Computed values

compound & space group & case & method & remark & result \\
\hline
ZnInSn(1 1 0) surface & F$\bar{4}$3m, #216 & 9.3-Å-thick slab & HSE06 & doubtful & N(E) within ~0.2 eV of E$_F$ 0.407 states/eV per atom \\
Hf$_5$MoFe$_4$(1 1 0) surface & P4/mmm, #123 & 6.6-Å-thick slab & r2SCAN & - & average nearest-neighbor distance 2.713 Å; height difference between the highest and lowest nuclei in the film 4.639 Å; min. internuclear distance 2.664 Å \\
TaTiPtAl$_3$ & P6$_3$mc, #186 & - & revTPSS & - & E$_f$ -0.6 eV/atom \\
CaRuO$_4$ & I4$_1$/amd, #141 & point defect Os$_{Ru}$, 1 out of 8 & PBEsol & - & total spin moment m$_s$ of the cell 0.000 μB; largest single-site spin moment (m$_{max}$) 0.802 μB \\
Sb$_2$OS$_2$(1 0 0) surface & Cmc2$_1$, #36 & 5.8-Å-thick slab & WC & doubtful: the cells may differ in a second way, such as a distortion that only some of them made, so their differences needn't come from the stated change & EA 4.5 eV \\
TiMoC & R3m, #160 & point defect V$_{C}^{×}$ (site 2 of 2), relative to the pure elements, supercell of 24 atoms & TM & doubtful: it includes the strain energy of another functional's geometry & E$_f$ 1.9 eV \\
InGaBP$_3$ & Imm2, #44 & - & TPSSh & - & theoretical widest gap in the density of states around E$_F$ 1.055 eV; theoretical gap between the highest occupied and lowest unoccupied levels 1.055 eV \\
Tl$_2$GeF$_6$(11$\bar{2}$0) surface & P$\bar{3}$m1, #164 & 8.7-Å-thick slab & r2SCAN & - & average nearest-neighbor distance 2.020 Å; height difference between the highest and lowest nuclei in the film 8.294 Å; min. internuclear distance 1.770 Å \\